Calculated properties

formula, symmetry, case, functional, remark, result, measured
Zr3HfSi4Se4, #107, -, MACE-MPA-0 (machine-learned potential), doubtful: it relaxed to a cell whose proportions differ from the given one's by over 8%, lowest optical-branch frequency at the BZ center (negative for an imaginary mode) 99.77 cm-1, -
zinc-blende ZnS, F-43m, "+3% biaxial strain in the (001) plane, other dimensions held", BLYP, -, lowest optical-branch frequency at the BZ center (negative for an imaginary mode) 215.2 cm-1, -
GeBi2Te4, -, two-dimensional (2D) nanosheet, MACE-MPA-0 (machine-learned potential), -, lowest optical-branch frequency at the BZ center (negative for an imaginary mode) 27.55 cm-1, -
antiperovskite InTi3C, #221, -, MACE-MPA-0 (machine-learned potential), -, lowest optical-branch frequency at the BZ center (negative for an imaginary mode) 104.6 cm-1, -
ordered W0.5Mo0.5, #65, +0.8% uniaxial strain along [001], PET-OMat-S (machine-learned potential), -, lowest optical-branch frequency at the BZ center (negative for an imaginary mode) 134.4 cm-1, -
ZrCe3O8, #12, at 10 GPa, SevenNet-l3i5 (machine-learned potential), -, lowest optical-branch frequency at the BZ center (negative for an imaginary mode) 94.48 cm-1, -
Ta2As3P, Cm, +2% uniaxial strain along [001], PET-OMat-S (machine-learned potential), -, lowest optical-branch frequency at the BZ center (negative for an imaginary mode) 118.8 cm-1, -
ordered InAs0.5P0.5, #115, -2% uniaxial strain along [001], DFT (PBE), -, lowest optical-branch frequency at the BZ center (negative for an imaginary mode) 56.04 cm-1, -
Li2VGaO4, P2/m, -, SevenNet-0 (machine-learned potential), -, lowest optical-branch frequency at the BZ center (negative for an imaginary mode) 123.2 cm-1, -
ZrO2, P42/nmc, +1.2% biaxial strain in the (001) plane, DFT (PBE), -, lowest optical-branch frequency at the BZ center (negative for an imaginary mode) 30.80 cm-1; mean high-frequency relative permittivity 5.512; long-wavelength index of refraction (isotropic average) 2.348; signed birefringence (nε − nω) -0.188, "ZrO2 (tetragonal, P42/nmc): refractive index = 2.05 (film, visible region, approximate); unstrained ZrO2 (phase not stated): size of the birefringence = 0.07; unstrained ZrO2 (tetragonal, P42/nmc): electronic permittivity = 4.9 (orientation average)"
Pb2CGe, #115, -, rev-vdW-DF2, -, lowest optical-branch frequency at the BZ center (negative for an imaginary mode) 40.51 cm-1, -
ZrSSe, #156, -, PBE+D3(BJ), -, lowest optical-branch frequency at the BZ center (negative for an imaginary mode) 113.4 cm-1, -
ordered In0.375Ga0.625N, #156, -, PET-OMAD-S+D3(BJ) (machine-learned potential), -, lowest optical-branch frequency at the BZ center (negative for an imaginary mode) 39.56 cm-1, -
zinc-blende cadmium selenide, -, +0.75% biaxial strain in the (111) plane, PET-OMat-S (machine-learned potential), -, lowest optical-branch frequency at the BZ center (negative for an imaginary mode) 152.0 cm-1, -
hcp Mg, P63/mmc, "+2.25% uniaxial strain along [11-20], other dimensions held", MACE-MPA-0 (machine-learned potential), -, lowest optical-branch frequency at the BZ center (negative for an imaginary mode) 116.9 cm-1, -
CaC2-type barium peroxide, -, -, MACE-MPA-0 (machine-learned potential), -, lowest optical-branch frequency at the BZ center (negative for an imaginary mode) 160.5 cm-1, -
ordered Ge0.75Si0.25, #12, +1.6% biaxial strain in the (100) plane, Tersoff (force field), -, lowest optical-branch frequency at the BZ center (negative for an imaginary mode) 161.7 cm-1, -
GeSi2, #119, -1% uniaxial strain along [001], GFN1-xTB (tight binding), -, lowest optical-branch frequency at the BZ center (negative for an imaginary mode) 81.41 cm-1, -
ordered AlAs0.5Sb0.5, #156, +2% biaxial strain in the (0001) plane, DFT (PBEsol), -, lowest optical-branch frequency at the BZ center (negative for an imaginary mode) 51.63 cm-1, -
CdBeSSe, P3m1, -, PET-MAD-S 1.6+D3(BJ) (machine-learned potential), -, lowest optical-branch frequency at the BZ center (negative for an imaginary mode) 75.10 cm-1, -
K4SbTaO6, #143, -, r2SCAN meta-GGA, -, lowest optical-branch frequency at the BZ center (negative for an imaginary mode) 60.68 cm-1, -
CdCl2-type nickel chloride, -, +1% biaxial strain in the (0001) plane, r2SCAN+rVV10, -, lowest optical-branch frequency at the BZ center (negative for an imaginary mode) 175.3 cm-1, -
Bi2Te2S, -, sheet, r2SCAN meta-GGA, -, lowest optical-branch frequency at the BZ center (negative for an imaginary mode) 33.75 cm-1, -
ordered Cs0.25K0.75Cl, #221, "+1.6% biaxial strain in the (001) plane, other dimensions held", DFT (PBE), -, lowest optical-branch frequency at the BZ center (negative for an imaginary mode) 35.33 cm-1, -
β-Si3N4, P63/m, "+2.4% biaxial strain in the (0001) plane, other dimensions held", MACE-MPA-0+D3(BJ) (machine-learned potential), -, lowest optical-branch frequency at the BZ center (negative for an imaginary mode) 189.5 cm-1, -
CaB2SnO6, #148, -, DFT (PBE), -, lowest optical-branch frequency at the BZ center (negative for an imaginary mode) 164.2 cm-1; mean high-frequency relative permittivity 3.295; long-wavelength index of refraction (isotropic average) 1.815; signed birefringence (nε − nω) -0.153, "refractive index = 1.66 (nordenskiöldine, dolomite type, at 589 nm, along c, natural mineral), size of the birefringence = 0.118 (nordenskioldine)"
chalcopyrite magnesium silicon nitride, #122, -1.2% biaxial strain in the (001) plane, DFT (PBEsol), -, lowest optical-branch frequency at the BZ center (negative for an imaginary mode) 304.1 cm-1, -
Hg2Cd, I4/mmm, -, MACE-MPA-0 (machine-learned potential), doubtful: it relaxed to a cell whose proportions differ from the given one's by over 8%, lowest optical-branch frequency at the BZ center (negative for an imaginary mode) 25.65 cm-1, -
anatase (titanium dioxide), -, "+2% uniaxial strain along [001], other dimensions held", GFN1-xTB (tight binding), -, lowest optical-branch frequency at the BZ center (negative for an imaginary mode) -98.73 cm-1, -
mackinawite (iron(II) sulfide), -, -, rVV10, -, lowest optical-branch frequency at the BZ center (negative for an imaginary mode) 242.8 cm-1, -
Ba2Zr2Pt3O8, I4/mmm, -, PET-OMat-S (machine-learned potential), -, lowest optical-branch frequency at the BZ center (negative for an imaginary mode) -295.2 cm-1, -
GeSi3, Pmn21, +1.5% biaxial strain in the (010) plane, DFT (PBEsol), -, lowest optical-branch frequency at the BZ center (negative for an imaginary mode) 96.18 cm-1, -